First-principles data

the gas-phase dissociative ionization e⁻ + Ta(NEtMe)2 → Ta(NEtMe)⁺ (rearranged) + NEtMe + 2 e⁻ / PBE0-D3(BJ)//ωB97X-D3(BJ) (remark: not checked against measurements; a ground state's spin is unsure) / thermochemical threshold energy at 0 K: 10.12 eV
amorphous SiO₂ with 4.1 OH/nm², reaction O-H* + Hf(NMe2)4 → O-Hf(NMe2)3* + HNMe2 (Hf(NMe2)4 = tetrakis(dimethylamido)hafnium) at a full inhibitor layer of 2,2,6,6-tetramethyl-3,5-heptanedione (enol) (bound by Hthd + OH* → C11H19O2* + H2O; 1.4 per nm²), 1.45 nm² cell, gas at 10 Pa / transition-state theory on HSE06-D3(BJ)//r²SCAN+rVV10 (remark: not checked against measurements; from a constrained structure, not a true saddle; one patch of a glass that a learned potential made; the reference layer relaxed to a lower form; the slab has a lower form; with estimated vibrations) / Arrhenius activation energy of the reaction from the adsorbed state (250 °C): 1.26 eV / log10 of the rate constant of the reaction from the adsorbed state in s⁻¹ (250 °C): -2.2 / log10 of the reverse rate constant in s⁻¹ (250 °C): 4.8 / log10 of the reaction probability per collision (250 °C): -13.8
amorphous AlOF (a-AlOF), reaction Al* + F* + Hhfac(g) → Al(hfac)* + HF(g) at a top Al atom (originally bonded to 4 F and 2 O), in a rebuilt form of the surface, 1.39 nm² cell / HSE06-D3(BJ)//r²SCAN+rVV10 (remark: not checked against measurements; a state may be metastable; one site of one small amorphous model) / reaction energy of the ligand's uptake: -0.26 eV
the reaction SiH2F* → SiH2* + F* on Mo(111) / RPBE//rev-vdW-DF2 / activation barrier from the adsorbed reactant: 0.35 eV
bare Ru(0001), reaction [C2H3O2]* + Ru(chd)(CO)3 → [C2H3O2]Ru(chd)(CO)2* + CO (Ru(chd)(CO)3 = tricarbonyl(1,3-cyclohexadiene)ruthenium) at a full inhibitor layer of acetic acid (bound by AcOH → C2H3O2* + ½ H2; 7.6 per nm²), 1.57 nm² cell / optB88-vdW//r²SCAN+rVV10 (remark: not checked against measurements) / reaction energy (from the separated reactants to the adsorbed products): 1.12 eV / reaction energy (from the separated reactants to the separated products): 1.31 eV
gas-phase ion-pair formation e⁻ + GaH3(thf) → GaH3⁻ + THF⁺ + e⁻, thf: tetrahydrofuran / r²SCAN-D4//ωB97X-D3(BJ) (remark: not checked against measurements) / thermochemical threshold energy at 0 K: 9.21 eV
(0001) face of beta-Si₃N₄ carrying 6.0 OH and 6.0 NH groups per square nanometer, etch step (*N)2(*NH)Si(OH) + H2O(g) → (*N)2Si(OH)2···*NH2 (H2O adding across the Si-N back bond (to *NH)), 1.50 nm² cell / transition-state theory on HSE06-D3(BJ)//r²SCAN+rVV10 (remark: r2SCAN+rVV10 missed its lab check on barriers; the surface is metastable, as it has a lower form) / log10 of the rate of crossing the barrier in s⁻¹ (from the gas at 1 Torr, per free site, 25 °C): -24.0 / log10 of the rate of crossing the barrier in s⁻¹ (from the gas at 1 Torr, per free site, 250 °C): -12.9 / log10 of the rate of crossing the barrier in s⁻¹ (from the gas at 1 Torr, per free site, 600 °C): -6.8 / log10 of the rate constant of crossing the barrier in s⁻¹ (from the adsorbed state, 25 °C): -22.0 / log10 of the rate constant of crossing the barrier in s⁻¹ (from the adsorbed state, 250 °C): -7.3 / log10 of the rate constant of crossing the barrier in s⁻¹ (from the adsorbed state, 600 °C): 0.6
dimerized Si(100) slab (2×1 reconstruction, one terminal H per dimer atom), band of the Si-H stretch of SiH bonded to three Si (one mode per cell) at the reacting site before the step Si-H* + Hf(NEtMe)4 → Si-NEtMe* + HfH(NEtMe)3, 1.2 nm² cell / DFT (PBEsol) / mean length of the stretching bonds: 1.506 Å
rutile GeO₂, Ge vacancy, in its lowest form at each charge / hybrid DFT (HSE06) (remark: the same atoms are lower as another defect; a doubtful state; not checked against measurements) / relaxation volume (charge 0): 10.6 Å³
a (001) superlattice of rutile TiO2 and ZrO2, 1 and 1 cation planes in turn, stress-free, space group Cmc21, the ideal rutile cell's axes a ≤ b, single domain at 0 K and fixed strain / DFT (PBEsol) (remark: the same calculation in r2SCAN+rVV10 missed its lab check; the cell is polar, so this may be a frozen ferroelectric's response; undoped rutile TiO2 comes out much too soft) / mean static permittivity: 42.3 / static permittivity normal to the layers: 42.5 / static permittivity along a: 42.2 / static permittivity along b: 42.2 / static permittivity along c: 42.5
gaseous ZnCl, name: zinc monochloride / r²SCAN-D4//ωB97X-D3(BJ) (remark: not checked against measurements) / vertical ionization energy: 9.25 eV / adiabatic ionization energy: 9.13 eV / vertical electron affinity: 1.85 eV / adiabatic electron affinity: 2.05 eV / anion vertical detachment energy: 2.48 eV
Si(OH)F₂–OSiH₃ + H2O (aqueous Si–O cleavage, SiO₂ cluster model), 3 further explicit waters, in pure water, associative path / ωB97M-V/SMD//B3LYP-D4 (remark: this method missed its lab check) / electronic energy of the reactant complex relative to the separated reactants: -31.7 kJ/mol / electronic energy of the first transition state relative to the separated reactants (Si-O forms): -29.3 kJ/mol / electronic energy of the first intermediate relative to the separated reactants (adduct): -34.5 kJ/mol / electronic energy of the second transition state relative to the separated reactants (H transfer): -21.1 kJ/mol / electronic energy of the second intermediate relative to the separated reactants (adduct): -33.4 kJ/mol / electronic energy of the third transition state relative to the separated reactants (H transfer): -12.7 kJ/mol
SiMe2Cl2 adsorbed on a free monolayer of MoS2, coverage 0.72 per nm², intact / rev-vdW-DF2//r²SCAN+rVV10 (remark: not checked against measurements) / adsorption energy (negative if bound): -0.37 eV
amorphous In-Zn oxide (In:Zn = 1:3), In atom (bonded to 6 O at 2.11 to 2.29 Å), defect-free, quenched sample 4 / r²SCAN with semicore states (remark: such values missed their lab check, which had only other elements; a learned potential made the glass) / quadrupole coupling C_Q of ¹¹⁵In: 144 MHz
GaAl7N8 in Cm, interstitial W, an ordered alloy / DD-RSH-CAM / distance from the W atom to its nearest neighbour, N (charge +6): 1.79 Å / distance from the W atom to its nearest neighbour, N (charge +5): 1.82 Å / distance from the W atom to its nearest neighbour, N (charge +4): 1.98 Å / distance from the W atom to its nearest neighbour, N (charge +3): 2.10 Å / distance from the W atom to its nearest neighbour, N (charge +2): 2.08 Å / distance from the W atom to its nearest neighbour, N (charge +1): 2.21 Å
polar dissociation of an isolated MoH₂F₄ molecule by electron impact to isomerized MoHF₄⁺ and H⁻ / B2GP-PLYP-D3(BJ)//ωB97X-D3(BJ) (remark: not checked against measurements; lacks the spin-orbit correction) / thermochemical threshold energy at 0 K: 10.35 eV
amorphous Al₂O₃ with 7.2 OH groups/nm², C atom (bonded to 3 H and Si; one of 3 alike) of intact adsorbed SiMe3(OEt), coverage 0.90 per nm² / r²SCAN ΔSCF on r²SCAN+rVV10 geometries (remark: its lab check passed, but had no case like this; one small patch, and a learned potential made the glass; the surface is metastable, as it has a lower form) / core-level C 1s binding energy (from the vacuum level of the adsorbate-free surface, calibrated to one measured line): 289.80 eV
RuAl in Pm-3m, no. 221, anti-site disordering, long-range order parameter 0.00, where 1 is ordered and 0 random / DFT (PBEsol) (remark: a cell changed shape, which a film might not allow) / density: 7.67 g/cm³ / volume change from the perfect crystal with as many sites (uncertain by 0.5 points or more): 5.1 %
Si_3≡C• defect near the interface of SiO₂ on the polar faces of 4H-SiC, 0.8 Å into the 4H-SiC from interface 2, the C face, (000-1), of 4H-SiC against SiO2, total charge 0, reaction: C-F + H2O → C-OH + HF / hybrid DFT (HSE06) (remark: one path at one site in one model; the reactants have a lower arrangement; not checked against measurements) / energy of the initial state relative to the neutral passivated site alone and H2O in the gas: 0.03 eV
CoCp(CO)2 adsorbed on Co/Si-terminated CoSi(100) precovered with 20.5 Co per nm², 1.56 nm² cell / rev-vdW-DF2 (remark: a pose with a barely broken bond is lower; an adsorbed state may be short-lived; it may split as it lands) / shortest bond from adsorbate Co to surface Co: 2.35 Å / shortest bond from adsorbate C to surface Co: 1.95 Å / shortest bond from adsorbate O to surface Co: 2.09 Å / longest C-C bond length within the adsorbate: 1.50 Å / longest Co-C bond length within the adsorbate: 2.24 Å / longest C-O bond length within the adsorbate: 1.24 Å
NiSi in Pnma, no. 62, vacancy-mediated migration of W, on Ni's site, paired with a vacancy of Ni, axes b < a < c, rich limits set by the pure elements or spontaneous vacancies, ignoring other compounds / DFT (r2SCAN) (remark: this method missed its lab check; diffusion in real samples may be far faster) / activation energy of diffusion with equilibrium vacancies (Ni-rich): 4.17 eV / activation energy of diffusion with equilibrium vacancies (Si-rich): 3.22 eV
the gas-phase dissociation CF3OCH3 → CF3 + OCH3, parent molecule: methyl trifluoromethyl ether / PBE0-D3(BJ)//ωB97X-D3(BJ) (remark: not checked against measurements) / bond dissociation energy at 0 K: 4.21 eV
SiCl₄/Cu(111), clean surface, coverage 1.14 per nm², reacted: split into SiCl3 (on Cu) and Cl (on Cu), 1 Si-Cl bond opened / rev-vdW-DF2 (remark: the same calculation in r2SCAN+rVV10 missed its lab check; other products may be lower) / reactive adsorption energy from the gas (negative if exothermic): -1.12 eV
aqueous-phase Ge–Si bond scission in the SiGe cluster model Ge(SiH₃)(OH)₂-SiH₃ by HF in the presence of acetic acid, 3 further explicit waters, etchant at 1 mol/L, its parts already together, associative path / r²SCAN-D4/SMD//B3LYP-D4 (remark: this method missed its lab check; the change with temperature is unreliable; ωB97M-V's barriers for Ge and SiGe are far above those from measured etch rates) / log10 of the Eyring rate per bond in s⁻¹ (80 °C, 1 mol/L of preassociated etchant): -8.2